When Ga3AlO6 (space group Cm) (+0.75% uniaxial strain along [001]) is calculated with MACE-MPA-0 (machine-learned potential), the energy relative to the unstrained cell is 0.417 meV/atom and the uniaxial stress, positive in tension is 1.668 GPa. When zircon-type bismuth vanadate (under biaxial strain of +1.2% in the (001) plane) is calculated with DFT-PBE, the energy relative to the unstrained cell is 1.859 meV/atom and the mean in-plane stress, positive in tension is 1.793 GPa. When Hg2SSe (space group P3m1) (-2.4% biaxial strain in the (0001) plane) is calculated with DFT-PBE, the energy relative to the unstrained cell is 8.316 meV/atom and the mean in-plane stress, positive in tension is -1.940 GPa. When In6P5As (space group Pm, No. 6) (+3% (001) biaxial strain, out-of-plane dimension fixed) is calculated with GFN1-xTB (tight binding), the energy relative to the unstrained cell is 20.71 meV/atom and the mean in-plane stress, positive in tension is 3.883 GPa. When FePtNi4 (space group P3m1, No. 156) (under biaxial strain of -1% in the (0001) plane) is calculated with PET-OMat-S (machine-learned potential), the energy relative to the unstrained cell is 3.031 meV/atom and the mean in-plane stress, positive in tension is -4.138 GPa. We ran DFT-PBEsol on ordered AgInSe0.5Te1.5 (space group C2, No. 5) (under biaxial strain of -2.4% in the (001) plane) and found that its energy relative to the unstrained cell is 6.653 meV/atom and its mean in-plane stress, positive in tension is -1.358 GPa. We ran PBE+D3(BJ) on tungsten disulfide (WS2) (space group P63/mmc, No. 194) (under biaxial strain of -2.4% in the (0001) plane) and found that its energy relative to the unstrained cell is 20.51 meV/atom and its mean in-plane stress, positive in tension is -7.992 GPa. We ran GFN1-xTB (tight binding) on ordered Si0.25Ge0.75C (space group P-43m, No. 215) (under biaxial strain of -3% in the (111) plane) and found that its energy relative to the unstrained cell is 29.45 meV/atom and its mean in-plane stress, positive in tension is -13.66 GPa. We ran r²SCAN+D3(BJ)-ATM on delta-gallium selenide (under biaxial strain of +2.4% in the (0001) plane) and found that its energy relative to the unstrained cell is 10.44 meV/atom and its mean in-plane stress, positive in tension is 2.703 GPa. When beta-copper(I) chloride ([1-100] axis strained uniaxially by +2%) is calculated with PW91, the energy relative to the unstrained cell is 0.674 meV/atom and the uniaxial stress, positive in tension is 0.611 GPa. When HfZrO4 (space group Pc) (+1% biaxial strain in the (010) plane) is calculated with DFT-PBEsol, the energy relative to the unstrained cell is 1.837 meV/atom and the mean in-plane stress, positive in tension is 2.561 GPa. We ran rev-vdW-DF2 on GeY2Sb2Te7 (space group P3m1, No. 156) (under biaxial strain of -1.5% in the (0001) plane) and found that its energy relative to the unstrained cell is 3.348 meV/atom and its mean in-plane stress, positive in tension is -1.130 GPa. We ran revPBE on rock-salt PbTe (space group Fm-3m) (-1% uniaxial strain along [001]) and found that its energy relative to the unstrained cell is 1.109 meV/atom and its uniaxial stress, positive in tension is -1.007 GPa. When 2H-tungsten diselenide (space group P63/mmc, No. 194) (under biaxial strain of -0.8% in the (0001) plane) is calculated with PBE+D3(BJ), the energy relative to the unstrained cell is 1.952 meV/atom and the mean in-plane stress, positive in tension is -1.925 GPa. We ran MACE-MPA-0 (machine-learned potential) on ordered InP0.5Sb0.5 (space group P3m1, No. 156) (under biaxial strain of -0.5% in the (11-20) plane) and found that its energy relative to the unstrained cell is 0.396 meV/atom and its mean in-plane stress, positive in tension is -0.406 GPa. When ordered K0.5Na1.5Ga3 (space group I4mm, No. 107) (under biaxial strain of +3% in the (001) plane) is calculated with DFT (LDA) (remark: doubtful), the energy relative to the unstrained cell is 12.34 meV/atom.